- bare W(110) versus hydroxylated wurtzite ZnO(0001), with 5.6 bridging OH per nm², initial uptake of tetrakis(dimethylamido)hafnium after the inhibitor (dimethylamino)trimethylsilane (100 Pa; a layer with a one-molecule gap in each cell wherever it stays), precursor at 10 Pa: transition-state theory on optB88-vdW//r²SCAN+rVV10 (no better than guessing on published processes) (remark: r2SCAN+rVV10 missed its lab check on sticking probabilities; first steps on ideal surfaces, not a film's selectivity; this approach missed its lab check on selectivity; uptake on W(110) may be too high) log10 of the uptake rate on W(110) over that on ZnO (350 °C) 0.0